Simulation summary

Calculations on the band of the Si-O stretch of O bonded to Hf and Si (mixed with the Hf-O stretch of O bonded to Hf and Si; one mode per cell) at the reacting site after the step O-HfCl3* + MeOH → O-HfCl2(OMe)* + HCl (earlier: HfCl4 binds at O-H and loses Cl as HCl) on Q³ α-cristobalite SiO2(101) surface (4.9 SiOH nm⁻²) (A_cell = 1.6 nm²) with GGA-PBEsol (remark: such values missed their lab check in r2SCAN+rVV10; the product may have lower forms) yield a harmonic vibrational frequency of 1008 cm^-1.